First-principles data

MnCo4Ga5 (P4/mmm)
functional: r2SCAN meta-GGA
remark: doubtful
compression modulus: 148 GPa

YFeF6 (C2/m)
functional: HSE06 hybrid DFT
computed VBM–CBM gap: 5.0 eV